Simulation summary

formula; system; theory; remark; result
an O vacancy near the interface of amorphous Al2O3 on amorphous InGaZnO4; 4.3 Å into the amorphous Al2O3 from interface 1, at a site bonded to 4 Al; HSE06; one site in one model; "net spin moment of the cell at charge +2 0.00 μ_B; shortest Al-Al distance across the vacancy in charge state +2 3.07 angstrom"
amorphous In-Ga oxide (In:Ga = 3:1); "O atom (bonded to 3 In and 1 Ga; 3.95 Å from the defect) at interstitial H (charge +1; as a hydroxyl; nearest metals In at 2.5 Å, In at 2.7 Å, In at 2.7 Å, Ga at 2.8 Å and Ga at 2.9 Å)"; LAK on r2SCAN geometries; "such values missed their lab check; a learned potential made the glass; includes a lasting rearrangement of the glass"; ¹⁷O quadrupolar coupling constant C_Q -2.87 MHz
Ge(110) surface with all other sites capped by H; band of the bend of GeH bonded to three Ge (4 modes per cell) at the reacting site before the step Si2H6(g) → Si2H5* + H* (at two bonded surface atoms (bare Ge and bare Ge)), 1.4 nm² cell; r2SCAN+rVV10; -; "ω_harm (lowest mode of the band) 569 1/cm; harmonic wavenumber of the highest mode in the band 580 1/cm"
reaction IrF(NH2)(g) + e⁻ → IrF(g) + NH2⁻(g); -; r2SCAN-D4//ωB97X-D3(BJ); "not checked against measurements; includes a large, rough spin-orbit shift; a ground state's spin is unsure"; thermodynamic threshold (T = 0 K) 3.27 eV
Langmuir–Hinshelwood step Al(C2H5)(a) + H(a) → Al(a) + C2H6(a) on the Al-terminated (100) face of RuAl; -; harmonic transition-state theory on RPBE//rev-vdW-DF2; a lower minimum lies just before the saddle; "log10 of the forward rate constant in site⁻¹ s⁻¹ at 200 °C and unit coverages -0.2; log10 of the forward rate constant in site⁻¹ s⁻¹ at 300 °C and unit coverages 2.2; log10 of the forward rate constant in site⁻¹ s⁻¹ at 400 °C and unit coverages 3.9"
elementary step Ni(C2H5)Cl* + H* → NiCl* + C2H6* on Al/Ni-terminated NiAl(110); -; harmonic transition-state theory on optB88-vdW//rev-vdW-DF2; "the same calculation in rev-vdW-DF2 missed its lab check on barriers; the saddle is only one stage's, and another may be higher; DFT didn't follow the whole path"; "log10 of the forward rate constant in site⁻¹ s⁻¹ at 200 °C and unit coverages 9.0; log10 of the forward rate constant in site⁻¹ s⁻¹ at 300 °C and unit coverages 9.7; log10 of the forward rate constant in site⁻¹ s⁻¹ at 400 °C and unit coverages 10.2; log10(k_rev/s⁻¹) at 300 °C, per site at unit coverages 6.6"
pair of neutral Se and Os atoms in vacuum; lowest electronic state found, classical scattering by the repulsive part of the potential, by centre-of-mass energy; scalar-relativistic r2SCAN; not checked against measurements; "diffusion cross section at 100 eV 4.71 Å²; diffusion cross section at 300 eV 3.11 Å²; diffusion cross section at 1000 eV 1.76 Å²; diffusion cross section at 3000 eV 0.982 Å²"
monoclinic HfO2(010) between TiN(001) electrodes; "Ti atom (bonded to 1 O at 2.07 Å and 5 N at 2.08 to 2.14 Å; bonded to the added O; in the electrode's outer plane) at interstitial O (2.1 Å into the monoclinic HfO2(010) from the electrode's outer plane) in a stack"; PBEsol ΔSCF on r2SCAN geometries; "atoms' shifts narrowly missed their lab check; one small model of the interface; the stack has a lower, rebuilt form; includes a wider rearrangement of the stack; atoms move off their sites"; "binding energy of the titanium 2p3/2 core level from the Fermi energy, calibrated using one experimental line 455.77 eV; Ti 2p core-level shift relative to the mean binding energy inside the defect-free electrode 0.25 eV; titanium 2p chemical shift excluding final-state screening, referred to the average photoemission line inside the electrode when the defect is not present 0.26 eV; screening term of ΔBE(Ti 2p) vs. avg. BE inside the electrode without the defect -0.01 eV"